Computed values

[RPBE] L12 Al3Sc(111) / 3 atomic planes of Ta-terminated rock-salt TaN(111) / L12 Al3Sc(111) junction, listed from the bottom up, matched at 4:13:4 surface cells, strained by up to 2.1%, each crystal's close-packed rows turned from the last one's by 14° then 14°, the two leads aligned (remark: the same calculation in r2SCAN missed its lab check; an idealized interface): W_ad between TaN and the overlying Al3Sc = 3.02 J/m2
[r²SCAN-D4//ωB97X-D3(BJ)] gas-phase dissociative electron attachment e⁻ + PMe2(NHMe) → PMe2 + NHMe⁻ (remark: not checked against measurements): thermodynamic energy threshold E_thr at 0 K = 2.63 eV